HfCo₄P₂ in P4₂/mnm, #136
functional: r2SCAN
average QTAIM atomic volume of Hf: 12.5 Å3
average QTAIM atomic volume of Co: 10.4 Å3
average QTAIM atomic volume of P: 14.3 Å3